Computed values

Task: estimate the MACE-MPA-0 (machine-learned potential) result for monoclinic Ni2 Pt2 Rh1 (C2/m).
Answer: transverse elastic wave velocity in the polycrystal 2.349 km s⁻¹ and elastic Debye temperature θ$_{D}$ 328.3 K

Task: estimate the PET-OMat-S (machine-learned potential) result for Sc5Sb2P2Se (C2/m).
Answer: transverse elastic wave velocity in the polycrystal 3.151 km s⁻¹ and elastic Debye temperature θ$_{D}$ 373.0 K

Q: What does SevenNet-0 (machine-learned potential) give for orthorhombic Cd1 Co6 Si3 Zn2 (Cmmm)?
A: The transverse elastic wave velocity in the polycrystal is 2.638 km s⁻¹ and the elastic Debye temperature θ$_{D}$ is 386.5 K.

Task: estimate the DFT (PBEsol) result for monoclinic Al1 In1 S2 (C2).
Answer: transverse elastic wave velocity in the polycrystal 1.557 km s⁻¹ and elastic Debye temperature θ$_{D}$ 172.6 K

Q: What does r2SCAN meta-GGA give for orthorhombic Al6 Co1 Rh2 Ru3 (Cmmm)?
A: The transverse elastic wave velocity in the polycrystal is 3.998 km s⁻¹ and the elastic Debye temperature θ$_{D}$ is 563.0 K.

Task: estimate the PET-MAD-S 1.6 (machine-learned potential) result for Ba4Pt8AsP3 (C222).
Answer: transverse elastic wave velocity in the polycrystal 1.721 km s⁻¹ and elastic Debye temperature θ$_{D}$ 193.0 K

Q: What does r2SCAN meta-GGA give for Zr3TiV6Ir2 (R3m)?
A: The transverse elastic wave velocity in the polycrystal is 2.966 km s⁻¹ and the elastic Debye temperature θ$_{D}$ is 391.7 K.

Q: What does PET-OMat-S (machine-learned potential) give for tetragonal In8 Pd3 Pt1 Zr4 (I4/mmm)?
A: The transverse elastic wave velocity in the polycrystal is 1.991 km s⁻¹ and the elastic Debye temperature θ$_{D}$ is 244.9 K.

Q: What does SevenNet-l3i5 (machine-learned potential) give for Ru4Ni3PtAl8 (I4/mmm)?
A: The transverse elastic wave velocity in the polycrystal is 2.663 km s⁻¹ and the elastic Debye temperature θ$_{D}$ is 378.5 K.

Task: estimate the r2SCAN meta-GGA result for tetragonal Al5 Cu1 Mn4 (P4/mmm).
Answer: transverse elastic wave velocity in the polycrystal 3.936 km s⁻¹ and elastic Debye temperature θ$_{D}$ 546.2 K

Task: estimate the MACE-MPA-0 (machine-learned potential) result for triclinic Co2 Cu4 Pt1 (P1).
Answer: transverse elastic wave velocity in the polycrystal 2.372 km s⁻¹ and elastic Debye temperature θ$_{D}$ 343.1 K

Q: What does r2SCAN meta-GGA give for rhombohedral Ga1 La3 Y1 Zn3 (R3m)?
A: The transverse elastic wave velocity in the polycrystal is 2.116 km s⁻¹ and the elastic Debye temperature θ$_{D}$ is 238.1 K.

Task: estimate the PET-OMAD-S (machine-learned potential) result for orthorhombic Ge2 Hf1 P1 Ti2 Zr3 (Amm2).
Answer: transverse elastic wave velocity in the polycrystal 3.146 km s⁻¹ and elastic Debye temperature θ$_{D}$ 399.6 K

Task: estimate the DFT (PBEsol) result for orthorhombic Br1 Cs2 I3 Sn1 (Immm).
Answer: transverse elastic wave velocity in the polycrystal 1.102 km s⁻¹ and elastic Debye temperature θ$_{D}$ 101.3 K

Task: estimate the optPBE-vdW result for monoclinic Mg2 N3 Ta1 (C2/m).
Answer: transverse elastic wave velocity in the polycrystal 4.403 km s⁻¹ and elastic Debye temperature θ$_{D}$ 659.1 K

Task: estimate the PET-OMAD-S (machine-learned potential) result for monoclinic Cd8 Mg2 S6 Se3 Te1 (Pm).
Answer: transverse elastic wave velocity in the polycrystal 1.776 km s⁻¹ and elastic Debye temperature θ$_{D}$ 200.6 K

Q: What does MACE-MPA-0 (machine-learned potential) give for monoclinic Au1 Bi6 Ni2 Pt1 (Pm)?
A: The transverse elastic wave velocity in the polycrystal is 1.223 km s⁻¹ and the elastic Debye temperature θ$_{D}$ is 140.3 K.

Q: What does MACE-MPA-0+D3(BJ) (machine-learned potential) give for Li2SnS2O (P1)?
A: The transverse elastic wave velocity in the polycrystal is 2.291 km s⁻¹ and the elastic Debye temperature θ$_{D}$ is 292.3 K.

Q: What does MACE-MPA-0 (machine-learned potential) give for orthorhombic Al1 Au2 Cu2 Ga3 Zr4 (Cmm2)?
A: The transverse elastic wave velocity in the polycrystal is 2.223 km s⁻¹ and the elastic Debye temperature θ$_{D}$ is 275.1 K.

Task: estimate the PET-OMAD-S (machine-learned potential) result for Pb3ZnSTe2Se (Pm).
Answer: transverse elastic wave velocity in the polycrystal 1.322 km s⁻¹ and elastic Debye temperature θ$_{D}$ 142.0 K

Task: estimate the MACE-MPA-0 (machine-learned potential) result for Y2TaNbN4O2 (Pm).
Answer: transverse elastic wave velocity in the polycrystal 2.634 km s⁻¹ and elastic Debye temperature θ$_{D}$ 370.1 K

Task: estimate the PET-OMAD-S (machine-learned potential) result for Ba4Mg4Pb3Ge (I4mm).
Answer: transverse elastic wave velocity in the polycrystal 1.743 km s⁻¹ and elastic Debye temperature θ$_{D}$ 181.5 K

Q: What does DFT (PBEsol) give for monoclinic C6 Ca3 Mg1 (Pm)?
A: The transverse elastic wave velocity in the polycrystal is 2.842 km s⁻¹ and the elastic Debye temperature θ$_{D}$ is 383.4 K.

Task: estimate the PET-OMAD-S (machine-learned potential) result for orthorhombic Ba1 La2 Ru6 Sb6 (Fmmm).
Answer: transverse elastic wave velocity in the polycrystal 2.154 km s⁻¹ and elastic Debye temperature θ$_{D}$ 256.5 K